monoclinic Sc2GeO5 (space group C2/c) (+2% uniaxial deformation along [010]) was studied in DD-r2SCANH, where its calculated lowest direct bandgap equals 7.417 eV.
Within DD-r2SCANH, trigonal H8TiN2F6 (space group P-3m1) (P = 3 GPa) is found to have a strong optical absorption onset E_onset at 10 μm⁻¹ of 10.24 eV, a R(589 nm) of 3.539 %, an index of refraction at 589 nm of 1.463, a 589 nm extinction coefficient of 0.000, an index of refraction at 193 nm of 1.535 and a 193 nm extinction coefficient of 0.000.